Simulation summary

| Formula | Space group | Case | Method | Average DOS within approximately ±0.2 eV of the Fermi level [states/eV per atom] | ΔE vs. the undeformed cell [meV atom⁻¹] | ⟨σ$_∥$⟩ (tension positive) [GPa] |
|---|---|---|---|---|---|---|
| Co$_4$MoTi$_5$ | P4/mmm | +1.5% biaxial strain in (110), no Poisson relaxation | DFT-r2SCAN | 1.019 | 7.600 | 5.776 |